Calculated properties

Hf_Ga near the a-HfO2/a-InGa3Zn2O8 interface (3.8 Å from interface 1 in a-InGa3Zn2O8, coordinated by 5 O) was studied in HISS (remark: one site in one model; shallow levels aren't counted), where its q for E_VBM ≤ EF ≤ E_CBM in a-InGa3Zn2O8 equals 1 e.
Si_Al near the a-Al2O3/a-InGa3Zn2O8 interface (1.2 Å from interface 2 in a-Al2O3, coordinated by 4 O) was studied in HISS (remark: one site in one model; shallow levels aren't counted), where its q for E_VBM ≤ EF ≤ E_CBM in a-InGa3Zn2O8 equals 1 e.